amorphous SiO₂ surface with 4.1 OH groups per nm², band of the antisymmetric C-H stretch of CH3 bonded to O (6 modes per cell) at the reacting site before the step O-H* + O-Hf(OMe)3* → (O)2Hf(OMe)2* + MeOH (earlier: Hf(OMe)4 monomer binds at O-H and loses OMe as MeOH), supercell cross-section 1.5 nm²
functional: DFT-PBEsol
remark: not checked against measurements; one small patch, and a learned potential made the glass
surface-normal component of the infrared intensity per cell: 22 km/mol

OH/NH-terminated β-Si₃N₄(0001) (6.0 OH nm⁻², 6.0 NH nm⁻²), band of the bend of NH bonded to two Si (mixed with the torsion of OH bonded to Si; the lower in wavenumber of 2 such; one mode per cell) at the reacting site before the step O-H* + SiMe3(NMe2) → O-SiMe3* + HNMe2, supercell cross-section 1.5 nm²
functional: DFT-PBEsol
remark: not checked against measurements
surface-normal component of the infrared intensity per cell: 5.3 km/mol

otherwise H-terminated Si(110), band of the twist of SiH2 bonded to Cl and Ge (one mode per cell) at the reacting site after the step SiH2Cl2(g) → SiH2Cl* + Cl* (at two bonded surface atoms (bare Si and bare Ge)), supercell cross-section 1.3 nm²
functional: DFT-PBEsol
remark: not checked against measurements; the product may have lower forms
surface-normal component of the infrared intensity per cell: 1.0 km/mol

amorphous InGaZnO₄ surface with 6.9 OH groups per nm², band of the bend of OH bonded to Al and In (the lower in wavenumber of 2 such; one mode per cell) at the reacting site after the step O-AlCl2* + H2O → O-AlCl(OH)* + HCl (earlier: AlCl3 monomer binds at O-H and loses Cl as HCl), supercell cross-section 1.2 nm²
functional: r2SCAN+rVV10
remark: not checked against measurements; one small patch, and a learned potential made the glass; noisy force constants; the product may have lower forms
surface-normal component of the infrared intensity per cell: 67 km/mol

pristine Ru(0001), band of the antisymmetric N-C stretch of CH bonded to two C and N (mixed with the rock of CH3 bonded to C; one mode per cell) at the reacting site after the step SiH3(NiPr2) → SiH3* + NiPr2*, supercell cross-section 1.0 nm²
functional: rev-vdW-DF2
remark: not checked against measurements; the product may have lower forms
surface-normal component of the infrared intensity per cell: 0.0 km/mol

clean (0001) face of α-phase Al₂O₃, band of the antisymmetric Al-O stretch of O bonded to three Al and Mo (the higher in wavenumber of 2 such; one mode per cell) at the reacting site after the step MoF6 → MoF5* + F*, supercell cross-section 1.4 nm²
functional: rev-vdW-DF2
remark: not checked against measurements; the product may have lower forms
surface-normal component of the infrared intensity per cell: 3.4 km/mol

hydroxylated m-HfO₂(1̄11) with 2.3 terminal and 2.3 bridging OH groups per nm², band of the C-C stretch of CH bonded to two C and Ru (the lower in wavenumber of 2 such; one mode per cell) at the reacting site after the step O-H* + RuCp2 → O-Ru(C5H5)* + CpH, supercell cross-section 1.3 nm²
functional: DFT-PBEsol
remark: not checked against measurements; the product may have lower forms
surface-normal component of the infrared intensity per cell: 7.5 km/mol